Within HISS, chalcopyrite CdSiSb2(110) surface (9.0 Å film) is found to have a valence band maximum below the vacuum level of 5.23 eV.

VZnO3(010) surface (Cmcm) (5.1 Å film) was studied in r2SCAN+rVV10, where its E_vac − E_CBM equals 4.43 eV.

Within GGA-PBEsol, ThCsS2F (P21/m) (remark: doubtful) is found to have a hole effective mass (harmonic mean over directions) of 1.454 m_e.

YMg3Ca2 (P4/mmm) was studied in PET-OMat-S (machine-learned potential), where its bulk modulus K equals 28 GPa.

Within r2SCAN+D3(BJ)-ATM, Sn2Sc6O (P-3m1) is found to have a volume per atom of 19.6 A^3/atom.

Within r²SCAN, the Hf_Nb defect in Rh6MnNb (P4/mmm) (1 in 4) is found to have a unit-cell parameter a of 5.438 Å, a c of 3.844 Å, an average distance from the dopant site to its 12 nearest neighbors of 2.753 Å and a ΔV_atom/V_atom of 0.503 %.

Within HSE, CdBa2(110) surface (I4/mmm) (11.9 Å film) (remark: doubtful: it includes the strain energy of another functional's geometry) is found to have a γ_surf of 0.36 J/m^2.

PdNiSr2Se4 (C2/m) was studied in mBEEF, where its theoretical band gap E_g equals 0.25 eV.